Computed values

When H2 adsorbed on Ru(0001) precovered with 1.3 dmpd per nm² (1.59 nm² cell, dmpd: 2,4-dimethylpentadienyl) is calculated with r2SCAN+rVV10//rev-vdW-DF2 (remark: the same calculation in rev-vdW-DF2 missed its lab check on clean surfaces; it may split as it lands; the clean surface's cell may differ in width), the ΔΔE_ads vs. clean surface (positive = weaker binding) is 0.01 eV. When MeCp-precovered Ir(111) (2.5 ligands/nm²) with adsorbed H2 (1.61 nm² surface supercell) is calculated with r2SCAN+rVV10//rev-vdW-DF2 (remark: the same calculation in rev-vdW-DF2 missed its lab check on clean surfaces; the clean surface's cell may differ in width), the ΔΔE_ads vs. clean surface (positive = weaker binding) is -0.01 eV. We ran optB88-vdW//rev-vdW-DF2 on atomic H coadsorbed with 11.4 preadsorbed O atoms per nm² on Mo(110) (1.75 nm² surface supercell) (remark: the same calculation in rev-vdW-DF2 missed its lab check on clean surfaces; the layer has a lower arrangement that the search missed; the clean surface's cell may differ in width) and found that its ΔΔE_ads vs. clean surface (positive = weaker binding) is 0.28 eV. We ran rev-vdW-DF2 on Rh(cod)Cp adsorbed on Rh(111) precovered with 5.7 NH per nm² (1.57 nm² cell, cod: 1,5-cyclooctadiene) (remark: this method missed its lab check on clean surfaces; it binds differently on the clean surface) and found that its ΔΔE_ads vs. clean surface (positive = weaker binding) is 0.50 eV.